Simulation summary

According to DFT (r2SCAN), rhenium substituting for strontium (Re<sub>Sr</sub>) in cubic O<sub>3</sub>SrTi (remark: this charge state isn't settled) has a Q<sub>Bader</sub>(Re), q = +2 of 2.16 e. According to r²SCAN+rVV10, rhenium substituting for cadmium (Re<sub>Cd</sub>) in wurtzite CdS (remark: this charge state isn't settled) has a Q<sub>Bader</sub>(Re), q = 0 of 0.94 e.